CuCdGaS3 (Cc, monoclinic), ordered, space group P1, 71% unlike pairs | AM05 (remark: doubtful: it includes the strain energy of another functional's geometry) | E_form: -0.55 eV per atom
Pt2Ni3TiAl6 (Amm2, orthorhombic) | PET-OMat-S (machine-learned potential) | E_form: -0.67 eV per atom
Hg5ZnS2Te4 (Cm, monoclinic) | r2SCAN | E_form: -0.25 eV per atom
NiCo2Sn2 (Pmma, orthorhombic) | r2SCAN (remark: doubtful: it includes the strain energy of another functional's geometry) | E_form: 0.01 eV per atom
Ca2TaHfO6 (R3) | PBEsol | E_form: -3.13 eV per atom
InB3AsSb3 (Amm2, orthorhombic) | r2SCAN | E_form: 0.33 eV per atom
Ag3Ni (P4/mmm) | PBEsol | E_form: 0.14 eV per atom
Ge2W (I4/mmm) | r2SCAN+SOC (remark: doubtful: it includes the strain energy of another functional's geometry) | E_form: 0.15 eV per atom
W2MoS2Se4 (P3m1) | rev-vdW-DF2 | E_form: -0.71 eV per atom
Cs2BaCd2Se4 (C2/m) | WC (remark: doubtful: it includes the strain energy of another functional's geometry) | E_form: -1.17 eV per atom
ThSi2-type BaGe2 (I41/amd) | LDA | E_form: -0.57 eV per atom
Cs2Ba2PAs (P4mm) | LAK | E_form: -0.85 eV per atom